Simulation summary

* Bi2 In1 Sb1 Te6, neutral v_Bi (site 1 of 2) in a sheet, 20 atoms per supercell: PBE thickness d from the bottommost to the topmost atom 7.732 Å, mean outward relaxation of the nearest neighbours around the defect -0.016 Å, max. displacement of host atoms 1.689 Å
* B2S2Te, neutral Te vacancy in a sheet, 35-atom cell: PBE thickness d from the bottommost to the topmost atom 6.460 Å, mean outward relaxation of the nearest neighbours around the defect -0.055 Å, max. displacement of host atoms 0.184 Å
* Se2 Sn1, Bi_Sn in a sheet, 25% Bi-doped: PBE thickness d from the bottommost to the topmost atom 3.256 Å, mean dopant-site bond length (CN = 6) 2.875 Å, relative variation of the area per atom 2.403 %
* Al2 S1 Se1, neutral v_Se in a sheet, 36 atoms per supercell: PBEsol thickness d from the bottommost to the topmost atom 5.122 Å, mean outward relaxation of the nearest neighbours around the defect -0.282 Å, max. displacement of host atoms 0.349 Å
* Pt1 Se2, neutral v_Pt in a sheet, 36 atoms per supercell: PBE thickness d from the bottommost to the topmost atom 3.678 Å, mean outward relaxation of the nearest neighbours around the defect -0.096 Å, max. displacement of host atoms 0.651 Å
* AlGaTe2, Pb substituting for Ga in a sheet, 12.5% Pb: r2SCAN thickness d from the bottommost to the topmost atom 3.929 Å, mean dopant-site bond length (CN = 4) 3.002 Å, relative variation of the area per atom 1.830 %
* Ga3Te2Se, Sb substituting for Te (site 4 of 4) in a sheet, 8.33% Sb: PBEsol thickness d from the bottommost to the topmost atom 5.532 Å, mean dopant-site bond length (CN = 3) 2.643 Å, relative variation of the area per atom -1.096 %
* AgBiPCl, S substituting for P in a sheet, under +1% of biaxial strain in its plane, 11.1% S: PBEsol thickness d from the bottommost to the topmost atom 4.566 Å, mean dopant-site bond length (CN = 6) 2.788 Å, relative variation of the area per atom 0.000 %